DFT results

rhombohedral Sn3Se4 (R-3m, no. 166), (0001) face
functional: r2SCAN
remark: on (0001), C nearest to Sn, O to Se and Sn
barrier to splitting gaseous CO2 in r2SCAN: 3.659 eV
transition-state energy for splitting CO2 in r2SCAN: 3.66 eV

orthorhombic Ir2MgPr2 (Immm, no. 71), (001) face
functional: r2SCAN
remark: on (001), with the saddle 2.33 eV below the gas
barrier to splitting gaseous CO2 in r2SCAN: 0.00 eV

theta-Al13Fe4 (C2/m, no. 12), (001) face
functional: the study of a molecule's splitting in DFT (r2SCAN, on a path from the gas that only a learned potential relaxed)
remark: on the first side of (001)
barrier to splitting gaseous CO2 in r2SCAN: 0.00 eV

Laves phase Cu3Mg2Si, (10-12) face
functional: r2SCAN
remark: on (10−12), with the saddle 0.05 eV below the gas
barrier to splitting gaseous CO2 in r2SCAN: 0.00 eV